Calculated properties

| formula | symmetry | system | method | remark | result |
|---|---|---|---|---|---|
| orthorhombic ScSeBr | No. 59 | - | r2SCAN+D4 | without LO-TO splitting | top zone-centre optical mode 286 cm^-1 |
| trigonal KNO6S | No. 143 | - | HSE06 | - | computed band gap 1.96 eV |
| monoclinic HgBi2Se2Br4 | No. 12 | - | r2SCAN, of the electrons alone, at long wavelengths | - | refractive index (RI) 2.675; linear birefringence 0.555 |
| rhombohedral Cu3Na2KAs2 | No. 166 | temperature: 600, bands: hse06, doping: 20 | Boltzmann transport with scattering in proportion to the density of states (r2SCAN's bands fitted to HSE06's, with spin-orbit coupling) | - | Seebeck coefficient at 600 K and an electron concentration of 10²⁰ cm⁻³ with a scattering rate proportional to the density of states -185 uV/K; S (p = 10²⁰ cm⁻³, T = 600 K, τ⁻¹ ∝ DOS) 87 uV/K |